First-principles data

rev-vdW-DF2 predicts that the reaction NbCp(CO)3* → Nb(CO)3* + (Cp)* on Si-terminated NbSi2(10-12) (remark: this method puts whole depositions too far uphill; the surface itself rearranges) has a reaction energy at infinite separation of the adsorbed species of 0.45 eV. RPBE//rev-vdW-DF2 gives H* + BI* → B* + HI* on Mo(110) (remark: not checked against measurements) a reaction energy at infinite separation of the adsorbed species of 1.52 eV. rev-vdW-DF2//r2SCAN+rVV10 predicts that the reaction Ti(NMe2)4 → Ti(NMe2)3* + NMe2* (Ti(NMe2)4 = tetrakis(dimethylamido)titanium) at a full inhibitor layer of bis(dimethylamino)dimethylsilane (bound by SiMe2(NMe2)2 → SiC6H17N2* + ½ H2; 1.9 per nm²), less one molecule per cell, on Ru(0001) (clean surface) (1.57 nm² periodic slab model) (remark: not checked against measurements; the inhibitors move aside, over an unknown barrier) has a reaction energy before product desorption, relative to the separated reactants of -1.32 eV. rev-vdW-DF2//r2SCAN+rVV10 predicts that the reaction MoOF4 → MoOF3* + F* at a full inhibitor layer of butanethiol (bound by BuSH → C4H9S* + ½ H2; 5.6 per nm²), less one molecule per cell, on clean TiN (100) facet (1.78 nm² periodic slab model) (remark: not checked against measurements; the inhibitors move aside, over an unknown barrier; the reference layer relaxed to a lower form) has a reaction energy before product desorption, relative to the separated reactants of -1.65 eV. HSE06-D3(BJ)//r2SCAN+rVV10 gives the reaction O-H* + CoCp2 → O-Co(C5H5)* + CpH (CoCp2 = bis(cyclopentadienyl)cobalt) on amorphous SiO2 with 4.1 OH per 100 Å² of surface (1.45 nm² periodic slab model) (remark: not checked against measurements; one patch of a glass that a learned potential made; other bonds change too; the slab has a lower form) a reaction energy before product desorption, relative to the separated reactants of -0.59 eV. r2SCAN+rVV10 predicts that the reaction aniline → C6H6N* + H* (by C-H scission, on the surface's metal atoms) on (110) face of tungsten with a half monolayer of atomic oxygen adsorbed in threefold hollow positions (2×1 periodicity) (1.13 nm² periodic slab model) (remark: not checked against measurements) has a reaction energy before product desorption, relative to the separated reactants of -0.81 eV. r2SCAN+rVV10//rev-vdW-DF2 predicts that the reaction Ir(acac)(CO)2* + O* → Ir(CH3C(O)CC(CH3)O)(CO)2* + OH* on Ir(211) (acac: acetylacetonate) (remark: this method puts whole depositions too far uphill) has a reaction energy at infinite separation of the adsorbed species of -0.16 eV. rev-vdW-DF2//r2SCAN+rVV10 predicts that the reaction [C4H9S]* + Ru(dmbd)(CO)3 → [C4H9S]Ru(dmbd)(CO)2* + CO (Ru(dmbd)(CO)3 = tricarbonyl(2,3-dimethylbutadiene)ruthenium) at a full inhibitor layer of butanethiol (bound by BuSH → C4H9S* + ½ H2; 6.1 per nm²), less one molecule per cell, on bare Cu(111) (1.48 nm² cell) (remark: not checked against measurements; a spectator ligand has slipped on or left its metal) has a reaction energy before product desorption, relative to the separated reactants of 2.92 eV and a reaction energy to the fully separated products, referenced to the separated reactants of 2.67 eV.